amorphous Hf2Si2O5N2, reaction Si-N + H2 → Si-H + H-N of one molecule with one Si-N bond, at one 1.68 Å bond picked for a low transition state, with the attacked Si bonded to 2 O and 2 N, and the leaving N to 2 Si and 1 Hf at angles of 121° and 128° to the bond, in the product | r2SCAN+rVV10 (remark: a learned potential made the glass; other bonds change too; the attacked bond doesn't fully break) | Si···N separation of the attacked centre and the leaving atom 1.87 angstrom | r(Si_attacked–H_mol) for the molecule's attacking atom 1.64 angstrom | distance d(H–H) between the molecule's attacking atom and the atom being transferred 2.68 angstrom | N(leaving)–H(transferred) distance 1.03 angstrom